Simulation summary

Calculations on Pd5CuSn2 in Pmm2 with PBEsol yield a DOS near EF (about ±0.2 eV) of 0.404 states/eV per atom.

With r2SCAN, we obtain for In2BiF in P4/nmm a DOS near EF (about ±0.2 eV) of 0.242 states/eV per atom.

Calculations on a two-dimensional crystal of FeBr2 with WC yield a DOS near EF (about ±0.2 eV) of 0.867 states/eV per atom, a spin polarization around the Fermi energy of -100 %, an average in-plane Young's modulus of the sheet of 39.36 N/m and a largest on-site spin moment of 3.542 μB.

Calculations on Ni2CuInBi in P3m1 (on the lattice of Ni2AuInBi) with PBE yield a DOS near EF (about ±0.2 eV) of 0.375 states/eV per atom.

Calculations on ZrIr4Ag in F-43m with PBEsol yield a DOS near EF (about ±0.2 eV) of 1.087 states/eV per atom.

With PBE+D3(BJ), we obtain for VPtS2Se2 in P-3m1 a DOS near EF (about ±0.2 eV) of 0.504 states/eV per atom, a spin polarization around the Fermi energy of 72.79 % and a largest on-site spin moment of 1.363 μB.

Calculations on AgCuIn in I4mm (+1% uniaxial strain along [001]) with PBEsol yield a DOS near EF (about ±0.2 eV) of 0.253 states/eV per atom, a ⟨vF⟩ of 11.75 10⁵ m/s, a strain energy of 0.362 meV per atom and a uniaxial stress σ (positive in tension) of 0.410 GPa.

With LAK, we obtain for Cs2AuMnCl6 in P-3m1 a DOS near EF (about ±0.2 eV) of 0.450 states/eV per atom, a spin polarization around the Fermi energy of 99.30 % and a largest on-site spin moment of 4.361 μB.

Calculations on Ti4CN3 in R-3m (-3% biaxial strain in the (0001) plane) with r2SCAN yield a DOS near EF (about ±0.2 eV) of 0.343 states/eV per atom.

Calculations on ordered ZrMoSi1.5Ge0.5 in Pm with revPBE yield a DOS near EF (about ±0.2 eV) of 0.753 states/eV per atom.

Calculations on MgTi in R-3m with LDA yield a DOS near EF (about ±0.2 eV) of 0.753 states/eV per atom and a ⟨vF⟩ of 2.897 10⁵ m/s.

With PBE, we obtain for CuZn2O3 in P3m1 a DOS near EF (about ±0.2 eV) of 0.484 states/eV per atom.

With PBEsol, we obtain for W3Ag in Cmmm (at 4.5 GPa) a DOS near EF (about ±0.2 eV) of 0.593 states/eV per atom and a ⟨vF⟩ of 5.559 10⁵ m/s.

Calculations on HfN in P6_3mc with MS2 yield a DOS near EF (about ±0.2 eV) of 0.672 states/eV per atom, a ⟨vF⟩ of 4.266 10⁵ m/s and a total energy with respect to the NaCl-type structure of 517.9 meV per atom.

With PBEsol, we obtain for CSi5 in P3m1 a DOS near EF (about ±0.2 eV) of 0.141 states/eV per atom, a GH of 55.73 GPa, a VRH-averaged elastic modulus E of 141.3 GPa, a c11 of 153.2 GPa, a c12 of 52.83 GPa and a c13 of 67.02 GPa.

With PBE, we obtain for a two-dimensional crystal of VSeTe (+3% uniaxial strain in its plane, at right angles to a shortest lattice vector, other dimensions held) a DOS near EF (about ±0.2 eV) of 0.293 states/eV per atom, a spin polarization around the Fermi energy of -22.51 % and a largest on-site spin moment of 0.883 μB.

Calculations on TaMo5 in P2/m with PBE yield a DOS near EF (about ±0.2 eV) of 0.504 states/eV per atom.

With PBEsol, we obtain for Ag2NiAl in P3m1 (at 2.5 GPa) a DOS near EF (about ±0.2 eV) of 0.491 states/eV per atom.

With r²SCAN+rVV10, we obtain for CoNi2Cu in R3m a DOS near EF (about ±0.2 eV) of 0.911 states/eV per atom, a ⟨vF⟩ of 3.382 10⁵ m/s, a spin polarization around the Fermi energy of -68.45 % and a largest on-site spin moment of 1.892 μB.

Experimentally, Pt (fcc, Fm-3m) at ambient pressure has a melting point of 1771 °C, or 2044 K. With r2SCAN, we obtain for Pt (at 10 GPa) a DOS near EF (about ±0.2 eV) of 1.674 states/eV per atom, a ⟨vF⟩ of 4.479 10⁵ m/s and a melting temperature of 2017 K.

Calculations on Pb2HgSn2Te5 in P4mm (at 2 GPa) with r2SCAN yield a DOS near EF (about ±0.2 eV) of 0.264 states/eV per atom.

With PBE, we obtain for MoAg in Cmme a DOS near EF (about ±0.2 eV) of 0.609 states/eV per atom and a ⟨vF⟩ of 5.621 10⁵ m/s.

Calculations on ordered TaS0.5Se1.5 in P3m1 with vdW-DF-C09 yield a DOS near EF (about ±0.2 eV) of 0.788 states/eV per atom.

With PBE+SOC, we obtain for Re2AgGa in P4/mmm (at 8 GPa) a DOS near EF (about ±0.2 eV) of 0.844 states/eV per atom and a ⟨vF⟩ of 4.060 10⁵ m/s.